DFT results

| Formula | Space group | Case | Method | Remark | Result |
|---|---|---|---|---|---|
| intermetallic Ni₇Zn | No. 225 | - | GGA-PBEsol | - | lowest optical phonon at the zone centre (negative if imaginary) 141.2 cm⁻¹ |
| Sr₄ZnS₅ (strontium zinc sulfide) | No. 139 | - | GGA-PBEsol | - | volume 25 Å³ per atom |
| CaLaPd2As2 | P-3m1 | +1.2% uniaxial strain along [11-20] | DFT-LDA | - | calculated band gap 0.0 eV |
| intermetallic Hf₄AgZn | No. 123 | - | DFT-LDA | doubtful: it includes the strain energy of another functional's geometry | formation energy -0.1 eV per atom |
| La4InAgS8 | F-43m | - | HSE | - | mean electron effective mass 0.30 electron masses |
| MgCd₃Rh₄Ge₂ (magnesium cadmium rhodium germanide) | No. 8 | - | WC | doubtful: it includes the strain energy of another functional's geometry | energy of mixing from Mg2Rh2Ge and Cd2Rh2Ge in the Immm structure -5.949 meV/atom |
| intermetallic CaCuNiGa₂ | No. 119 | - | GGA-PBEsol | - | lowest optical phonon at the zone centre (negative if imaginary) 55.80 cm⁻¹ |
| CaCd₂Zn₂Se₅ (calcium cadmium zinc selenide) | No. 160 | - | DFT-LDA | - | hole mass (harmonic mean over directions) 0.251 m_e |